Within DFT-LDA, Cu2CdTiS4 [I-42m, #121] (-1% axial strain in the [100] direction) is found to have a calculated Eg (direct) of 0.794 eV.